{"formula": "a-GaZnO (Ga:Zn = 1:1)", "case": "Ga atom (bonded to 4 O; 3.89 Å from the defect) at interstitial H (charge +1; as a hydroxyl; nearest metals Ga at 2.4 Å, Zn at 2.5 Å, Ga at 2.6 Å, Zn at 3.1 Å and Zn at 3.1 Å)", "xc": "DFT (r2SCAN)", "remark": "such values missed their lab check; a learned potential made the glass; includes a lasting rearrangement of the glass", "C_Q(⁷¹Ga) [MHz]": -10.1, "electric field gradient asymmetry parameter": 0.60}
{"formula": "a-GaZnO (Ga:Zn = 2:1)", "case": "Ga atom (with a share of the trapped electrons; neighbours O at 1.88, 1.90 and 1.93 Å; nearest metal Ga at 2.59 Å; 1.49 Å from the defect) at an O vacancy with one H 2.8 Å away (charge -1; as H on metal; the missing O was bonded to 2 Ga and 1 Zn; the metals nearest to the vacant site are Ga at 1.5 Å, Ga at 1.5 Å, Zn at 2.6 Å, Ga at 3.5 Å and Zn at 3.5 Å)", "xc": "HSE06 on r²SCAN geometries", "remark": "such values missed their lab check; a learned potential made the glass; metals trap two of the electrons", "C_Q(⁷¹Ga) [MHz]": -19.4, "electric field gradient asymmetry parameter": 0.53}
{"formula": "a-InGaO (In:Ga = 1:5)", "case": "Ga atom (bonded to 4 O; 3.62 Å from the defect) at an O vacancy holding one H (charge -1; as H on metal; the missing O was bonded to 4 Ga; nearest metals Ga at 1.4 Å, Ga at 1.8 Å, Ga at 2.3 Å, Ga at 2.5 Å and Ga at 3.3 Å)", "xc": "HSE06 on r²SCAN geometries", "remark": "such values missed their lab check; a learned potential made the glass; it may ionize in a larger cell; metals trap two of the electrons, and in HSE06 such forms are almost never as stable as charge +1", "C_Q(⁷¹Ga) [MHz]": -22.3}
{"formula": "amorphous In-Ga oxide (In:Ga = 2:1)", "case": "Ga atom (bonded to 5 O; to 4 O without the defect; 2.42 Å from the defect) at interstitial H (charge -1; as a hydroxyl; nearest metals Ga at 2.4 Å, In at 2.7 Å, In at 2.8 Å, Ga at 2.8 Å and In at 3.0 Å)", "xc": "LAK on r²SCAN geometries", "remark": "such values missed their lab check; a learned potential made the glass; it may ionize in a larger cell; metals trap two of the electrons, and in HSE06 such forms are almost never as stable as charge +1; the sign means little, as η is near 1", "C_Q(⁷¹Ga) [MHz]": 19.5}
{"formula": "a-InGaO (In:Ga = 1:2)", "case": "Ga atom (bonded to 4 O; 3.70 Å from the defect) at an O vacancy (charge 0; the missing O was bonded to 3 Ga; nearest metals Ga at 1.4 Å, Ga at 1.6 Å, Ga at 2.3 Å, In at 3.2 Å and In at 3.7 Å)", "xc": "LAK on r²SCAN geometries", "remark": "such values missed their lab check; a learned potential made the glass; includes a lasting rearrangement of the glass", "C_Q(⁷¹Ga) [MHz]": -16.1}
{"formula": "Ga2O3 with an amorphous structure", "case": "Ga atom (bonded to 5 O; 3.50 Å from the defect) at interstitial H (charge -1; as H on metal; nearest metals Ga at 1.6 Å, Ga at 2.8 Å, Ga at 2.9 Å, Ga at 3.0 Å and Ga at 3.2 Å)", "xc": "DFT (r2SCAN)", "remark": "such values missed their lab check; a learned potential made the glass; usually not the lowest form at this charge", "C_Q(⁷¹Ga) [MHz]": 12.4, "electric field gradient asymmetry parameter": 0.68}
{"formula": "amorphous Ga-Zn oxide (Ga:Zn = 5:1)", "case": "Ga atom (bonded to 4 O; 2.79 Å from the defect) at an O vacancy (charge +2; the missing O was bonded to 3 Ga; nearest metals Ga at 1.9 Å, Ga at 2.6 Å, Ga at 2.8 Å, Ga at 3.0 Å and Ga at 3.0 Å)", "xc": "HSE06 on r²SCAN geometries", "remark": "such values missed their lab check; a learned potential made the glass; includes a lasting rearrangement of the glass", "C_Q(⁷¹Ga) [MHz]": 18.4}
{"formula": "amorphous mixed oxide of indium, gallium and zinc in the atomic proportions 1:4:1", "case": "Ga atom (bonded to 4 O and 1 H; to 5 O without the defect; 1.82 Å from the defect) at an O vacancy holding one H (charge +1; as H on metal; the missing O was bonded to 3 Ga and 1 Zn; nearest metals Ga at 1.8 Å, Ga at 2.0 Å, Ga at 2.4 Å, Zn at 2.6 Å and Ga at 3.6 Å)", "xc": "DFT (r2SCAN)", "remark": "such values missed their lab check; a learned potential made the glass", "C_Q(⁷¹Ga) [MHz]": 13.0, "electric field gradient asymmetry parameter": 0.16}